Simulation summary

With PBEsol ΔSCF on r²SCAN+rVV10 geometries, we obtain for a surface Rh atom (bonded to 9 Rh, and to Cl and W of the adsorbate; 0.1 Å above the adsorbate-free surface's top heavy atom) beside reacted WOCl4 (split into Cl2OW (on Rh) and 2 × Cl (on Rh)) on bare Rh(111) (coverage 1.01 per nm²) (remark: its lab check passed, but had no case like this; other products may be lower) a core-level Rh 3d5/2 binding energy (from the Fermi level, calibrated to one measured line) of 307.09 eV and a core-level Rh 3d5/2 binding-energy shift (relative to the substrate's own line) of -0.12 eV.